HSE06 hybrid DFT predicts that an O vacancy with added N near the interface of amorphous SiO2 on amorphous InGaZnO4 (model 2) (0.5 Å into the amorphous InGaZnO4 from interface 1) (remark: one site in one model; a metastable level; includes a wider rearrangement of the stack; this method missed its lab check) has a transition level above valence band of amorphous InGaZnO4 (+3/+2) of 1.00 eV and a transition level above valence band of amorphous InGaZnO4 (+2/+1) of 1.33 eV.